Computed values

When the neutral W vacancy (VW) in Nb₆WAl [Pm3̄] (vs. pure elements, 32 atoms/cell) is calculated with r2SCAN+D3(BJ), the defect formation energy is 3.19 eV.

We ran rVV10 on a neutral Cu interstitial in CuI2O6 [P21/m] (36-atom cell, from the pure elements) and found that its defect formation energy is 0.25 eV.

When the neutral S vacancy (VS) (site 4 of 4) in HgZn₃S₄ [Pm] (vs. pure elements, 32 atoms/cell) is calculated with PBEsol, the defect formation energy is 1.41 eV.

We ran MACE-MPA-0+D3(BJ) (machine-learned potential) on the neutral Rb vacancy (VRb) in RbSnCl₃ [R3̄] (vs. pure elements, 30 atoms/cell) and found that its defect formation energy is 3.37 eV.

We ran r2SCAN on the neutral Ru vacancy (VRu) (next to 3 In and 6 La) in LaRuIn [P31m] (vs. pure elements, 27 atoms/cell) and found that its defect formation energy is -0.24 eV.

We ran PBEsol on a neutral Ga vacancy (site 2 of 2) in In2GaN3 [R3] (24-atom cell, from the pure elements) and found that its defect formation energy is 7.26 eV.

When a neutral Al vacancy in InGa2AlP4 [P3m1] (32-atom cell, from the pure elements) is calculated with vdW-DF-C09 (remark: doubtful: it includes the strain energy of another functional's geometry), the defect formation energy is 4.43 eV.

When the neutral Cd vacancy (VCd) in MgCd₂SSe₂ [Immm] (vs. pure elements, 30 atoms/cell) is calculated with r2SCAN, the defect formation energy is 2.90 eV.